2H-molybdenum disulphide by r2SCAN+rVV10 => theoretical largest eigenvalue gap in the neighborhood of the Fermi level 0.863 eV, theoretical E_LUMO − E_HOMO 0.863 eV
ordered Mg0.4Zn0.6O in R3m, Mg_i^{0} center, cell size N_atoms = 30 by HSE06 => theoretical largest eigenvalue gap in the neighborhood of the Fermi level 1.412 eV, theoretical E_LUMO − E_HOMO 1.412 eV [experimental value: Mg0.4Zn0.6O (alloy, wurtzite, P63mc): optical gap 4.35 eV (film, 298 K, approximate, excitonic absorption edge, barrier layers, optical transmittance)]
ordered GeZr0.5Ti0.5O4 in C222, O_i^{0} center, cell size N_atoms = 36 by HSE06 => theoretical largest eigenvalue gap in the neighborhood of the Fermi level 4.497 eV, theoretical E_LUMO − E_HOMO 4.497 eV
alpha-lead(II) fluoride, In_Pb center, 12.5% In-doped by WC => theoretical largest eigenvalue gap in the neighborhood of the Fermi level 2.238 eV, theoretical E_LUMO − E_HOMO 0.340 eV [experimental value: undoped PbF2 (phase not stated): band gap 5.8 eV (300 K)]